When MgPd3Au3 [P63/m] is calculated with rMS-RPBEl, the density of states N(E) averaged over approximately E_F ± 0.4 eV is 0.350 states/eV per atom.

We ran r2SCAN+SOC on Ga substituting for Al in PdNi4AlP [P4/mmm] (1 in 4) and found that its density of states N(E) averaged over approximately E_F ± 0.4 eV is 0.282 states/eV per atom.